Calculations on the (0001) surface plane of ZrCu3 (P63/mmc, No. 194) (8.4-Å-thick slab) with WC yield a work function of 4.1 eV. Calculations on the (110) surface plane of TiNbMoZn (P4mm, No. 99) (9.2-Å-thick slab) with BEEF-vdW yield a work function of 4.7 eV. With HSE06, we obtain for the (101) surface plane of Zr2Co2Sn (P4/mbm, No. 127) (11.9-Å-thick slab) a work function of 3.5 eV. With r2SCAN+SOC, we obtain for the (001) surface plane of Ca4Ir (I41/amd, No. 141) (6.1-Å-thick slab) a work function of 3.0 eV. With r2SCAN, we obtain for the (100) surface plane of AuCu2NiSn2 (C2/m, No. 12) (19.5-Å-thick slab) a work function of 4.6 eV. Calculations on the (100) surface plane of Ge9C (Imm2, No. 44) (5.8-Å-thick slab) with WC yield a work function of 4.6 eV. With HISS, we obtain for the (110) surface plane of Hf5Co4Zn (P4/mmm, No. 123) (8.9-Å-thick slab) (remark: doubtful) a work function of 4.1 eV. Calculations on a (001) surface slab of Nb2Co7 (thickness ~12 Å, Ni replacing the outermost Co atoms) with HSE12s (remark: doubtful) yield a work function of 4.4 eV.